Simulation summary

cubic strontium titanate (Pm$\bar{3}$m), nickel incorporated on the titanium sublattice by r2SCAN -> d$_{min}$(Ni–O), q = -2 2.03 angstrom, nickel displacement from the lattice site in the -2 charge state 0.00 angstrom
polar Pca2₁ Hf$_{0.5}$Zr$_{0.5}$O$_{2}$ containing Cr on 6.25% of cation sites together with compensating O-site vacancies on 1.56% of O sites, fully relaxed (zero stress), one Hf$_{15}$Zr$_{15}$Cr$_{2}$O$_{63}$ SQS realization, single ferroelectric domain, Voigt axes 1 ∥ long lattice vector and 3 ∥ P counted from fluorite by LDA (remark: not checked against measurements) -> elastic constant C$_{44}$ 86 GPa, elastic constant C$_{55}$ 82 GPa, elastic constant C$_{66}$ 126 GPa
hydrogenated amorphous silicon carbide (SiC:H) with 42% H (modelled as Si40C44H60), one NH3 molecule, at one cell's bottleneck, in a ring of 9 Si and 9 C atoms, centred 1.17 Å from the nearest atom of the undisturbed glass, closest contact H to H 1.51 Å by rev-vdW-DF2 on r2SCAN+rVV10 geometries (remark: not checked against measurements; the glass is a bond-switching model; a lower path may be missing) -> energy barrier for permeation from the gas phase to the highest saddle point on the most favourable path through the glass 1.74 eV, diffusion barrier (highest point on the lowest-barrier path through the glass, relative to the lowest-energy site) 1.93 eV
the gas-phase reaction TiCp2Me2 + H2O → TiCp2Me(OH) + CH4 by ωB97M(2)//PBE0-D3(BJ) (remark: not checked against measurements; the barrier from the reactants' complex may be much higher) -> one-step barrier height in enthalpy at 298 K with respect to the free reactants 76.0 kJ mol⁻¹